Simulation summary

Al(CH3CH(CH2)CH3)F* → AlF* + CH3CH(CH2)CH3* on the Al-terminated Ni2Al3(10-11) surface by optB88-vdW//rev-vdW-DF2 (remark: the same calculation in rev-vdW-DF2 missed its lab check) => forward activation barrier from the adsorbed reactant 0.72 eV
the reaction Mo((CH3)3CN)2Cl2* → Mo(CH3C(CH2)(CH3)N)((CH3)3CN)Cl2* + H* on Mo(110) precovered with 9.1 CO per nm², 1.75 nm² cell by optB88-vdW//rev-vdW-DF2 (remark: the same calculation in rev-vdW-DF2 missed its lab check on clean surfaces' barriers; the surface itself rearranges; the layer rearranges into a higher form than its reference, and a lower one may exist; it may split as it lands; a ligand has nearly left the adsorbed molecule) => forward activation barrier from the adsorbed reactant 0.99 eV
reaction C2H6* → 2 CH3* on Sc/Si-terminated ScSi(010) (axes c < a < b) by optB88-vdW//rev-vdW-DF2 (remark: the same calculation in rev-vdW-DF2 missed its lab check) => forward activation barrier from the adsorbed reactant 2.12 eV, transition-state energy referenced to the vapor-phase reactant 1.71 eV
CH3OH(ads) → CH3O(ads) + H(ads) on Ru(0001) with 1.3 nm⁻² of preadsorbed 2,3-dimethylbutadiene, 1.59 nm² cell, dmbd: 2,3-dimethylbutadiene by rev-vdW-DF2 (remark: this method missed its lab check on clean surfaces' barriers) => forward activation barrier from the adsorbed reactant 0.56 eV, reverse activation barrier from the separately adsorbed products 1.26 eV
ring cleavage of surface-bound cyclo[C(CH2C)CHCHCHCH] to give the open-chain species CHCHCHCHCCH2C* on Ir(100) by rev-vdW-DF2 (remark: this method missed its lab check) => forward activation barrier from the adsorbed reactant 1.09 eV
reaction Hf(MeCp)N* → HfN* + (MeCp)* on Hf/N-terminated HfN(100) by optB88-vdW//rev-vdW-DF2 (remark: the same calculation in rev-vdW-DF2 missed its lab check; DFT didn't follow the whole path) => forward activation barrier from the adsorbed reactant 0.97 eV
reaction Ta((CH3)3CN)(HN(CH3)2)(NH)* → Ta((CH3)3CN)(NH)* + HN(CH3)2* on N-terminated ε-TaN(10-11) by optB88-vdW//rev-vdW-DF2 (remark: the same calculation in rev-vdW-DF2 missed its lab check; the saddle is mainly another motion than the bond's breaking) => forward activation barrier from the adsorbed reactant 1.43 eV
TaCl* to Ta* + Cl* step over Al-terminated Al3Ta(110) pre-covered by I at 2.9 per nm², slab cell with a surface area of 1.4 nm² by r2SCAN+rVV10//rev-vdW-DF2 (remark: the same calculation in rev-vdW-DF2 missed its lab check on clean surfaces' barriers; an adsorbed state may be short-lived) => forward activation barrier from the adsorbed reactant 0.43 eV, reverse activation barrier from the separately adsorbed products 0.24 eV
reaction SiH3N(CH3)2* → N(CH3)2* + SiH3* on Si-terminated PtSi(011) (axes b < a < c) precovered with 3.8 N(CH3)2 per nm², slab cell with a surface area of 1.58 nm² by optB88-vdW//rev-vdW-DF2 (remark: the same calculation in rev-vdW-DF2 missed its lab check on clean surfaces' barriers) => forward activation barrier from the adsorbed reactant 0.51 eV
CH3NH2* → CH2NH2* + H* step on a θ-CuAl2(101) slab with mixed Al/Cu termination by r2SCAN+rVV10//rev-vdW-DF2 (remark: the same calculation in rev-vdW-DF2 missed its lab check) => forward activation barrier from the adsorbed reactant 1.58 eV, transition-state energy referenced to the vapor-phase reactant 0.35 eV
Al(C2H5)I* → Al(C2H5)* + I* on Al/Cu-terminated η2-CuAl(001) (axes b < c < a) by r2SCAN+rVV10//rev-vdW-DF2 (remark: the same calculation in rev-vdW-DF2 missed its lab check; the saddle has no imaginary mode on a rigid slab) => forward activation barrier from the adsorbed reactant 0.25 eV
surface reaction MoBr4(ad) → MoBr3(ad) + Br(ad) on the Si termination of tetragonal MoSi2(112) in the presence of preadsorbed Si (16.9 atoms per nm²), slab cell with a surface area of 1.24 nm² by optB88-vdW//rev-vdW-DF2 (remark: the same calculation in rev-vdW-DF2 missed its lab check on clean surfaces' barriers; the surface itself rearranges; the layer rearranges into a lower form than its reference; an adsorbed state may be short-lived; the layer has a lower arrangement that the search missed; the saddle has no imaginary mode on a rigid slab; counts from the reactant's rearranged layer) => forward activation barrier from the adsorbed reactant 0.17 eV